First-principles data

PBEsol+DMFT predicts that cubic Ni<sub>3</sub>Si (trinickel silicide) [Pm-3m] has a maximum long-time d-shell magnetic moment in the paramagnetic phase of 0.071 Bohr magnetons and a largest instantaneous d-shell magnetic moment of 1.002 Bohr magnetons. HSE06 gives Se on the S site (SeS) (3-fold site) in monoclinic SnGe<sub>4</sub>S<sub>2</sub>Te<sub>3</sub> [Cm] (site fraction 1/6) a mean dopant–neighbour distance over the 3 closest atoms of 2.634 angstrom. r²SCAN predicts that Mo on a lattice site (MoSi) in silicon-III (site fraction 1/64) has an energy of substitution of 1.83 eV. HISS predicts that rhombohedral LaYSbTe [R3m] has an electronic density of states near the Fermi level (within about 0.4 eV) of 0.357 states/eV per atom. HSE12s gives a (110) film of MgZrZn2 (about 12 Å thick, with Li for the outermost Mg) a computed energy gap of 0.00 eV. r²SCAN gives a (100) slab of orthorhombic Mg<sub>3</sub>S<sub>2</sub>Se [Immm] (3.7 Å thick layer) a surface energy of 0.68 J/m^2. r²SCAN gives tetragonal TiCu<sub>5</sub>In<sub>2</sub> [P4/mmm] an electronic density of states near the Fermi level (within about 0.4 eV) of 0.410 states/eV per atom. r²SCAN gives a (100)-oriented film of SrMg<sub>2</sub>Ag<sub>4</sub> (~11 Å thick, indexed on the ordered crystal's axes, outermost Ag replaced by Pd) a work function Φ of 3.99 eV. optPBE-vdW predicts that a (010) slab of orthorhombic CaNi<sub>2</sub>P<sub>4</sub> [Fddd] (4.6 Å thick layer) has a work function Φ of 4.25 eV. HSE06+D3(BJ) predicts that a sheet of PdCuBr6 [C2/m] (1 layer) has a magnetization M of 0.12 μB per atom. MACE-MPA-0 (machine-learned potential) gives monoclinic BaZn<sub>2</sub>SiGeO<sub>7</sub> [P2<sub>1</sub>/m] an atomic volume of 15.2 Å^3/atom. mBEEF gives tetragonal LaSnSe [I4/mmm] a computed energy gap of 0.00 eV. r²SCAN gives a (11-20) slab of trigonal RuCo<sub>2</sub>Ag [P3m1] (6.6 Å thick layer) a surface energy of 1.80 J/m^2. r²SCAN gives orthorhombic V<sub>3</sub>MoGe<sub>8</sub> [Immm] a formation enthalpy of -0.09 eV atom⁻¹. r²SCAN gives Cu substituting for Ag in AuAg2 [I4/mmm] (1 in 18) an a of 2.872 angstrom, a unit cell dimension c of 12.47 angstrom, a mean dopant–neighbour distance over the 12 closest atoms of 2.858 angstrom and a volume change per atom of -1.091 %. r2SCAN+SOC predicts that a (010) slab of monoclinic BaScAuSe<sub>3</sub> [P2<sub>1</sub>/m] (6.1 Å thick layer) (remark: doubtful: it includes the strain energy of another functional's geometry) has a surface energy of 0.60 J/m^2. vdW-DF-cx gives Cl on the O site (ClO) (next to 1 Ni and 3 Sc) in rhombohedral CaSc<sub>4</sub>NiO<sub>8</sub> [R3m] (site fraction 1/16) (remark: doubtful) a computed largest energy gap near the Fermi level of 0.628 eV. r²SCAN gives the (100) surface of SrIrGe3 [I4mm] (8.9 Å film) a work function Φ of 3.97 eV. SevenNet-0 (machine-learned potential) gives a (101) slab of tetragonal Ni<sub>3</sub>AuZn<sub>2</sub> [P4/mmm] (8.0 Å thick layer) a surface energy of 1.57 J/m^2. HSE06 gives a neutral Pd vacancy (VPd) in tetragonal W<sub>2</sub>Ir<sub>9</sub>Pd [P4/mmm] (relative to the pure elements, supercell of 48 atoms) (remark: doubtful: it includes the strain energy of another functional's geometry) a formation energy E<sub>f</sub> of 1.91 eV. rVV10 gives a nanosheet of trigonal MnS<sub>2</sub>O<sub>6</sub>F<sub>2</sub> (manganese(II) fluorosulfate) [P-3] (N = 3 layers) (remark: doubtful) a conduction-band effective mass of 7.16 m_0. Experimentally, Ru (P63/mmc) has a work function of 4.52 eV (mean of literature values, surface cleanliness less certain). PBEsol gives a (10-11) slab of hcp ruthenium (4.1 Å thick layer) a work function Φ of 5.07 eV. SCAN+rVV10 predicts that monoclinic Mo<sub>2</sub>Co<sub>3</sub>NiSi<sub>6</sub> [Pm] has an electronic density of states near the Fermi level (within about 0.4 eV) of 0.433 states/eV per atom. r²SCAN predicts that a (10-10) slab of hexagonal Ta<sub>2</sub>RuN<sub>3</sub> [P-62m] (4.4 Å thick layer) has a work function Φ of 4.67 eV.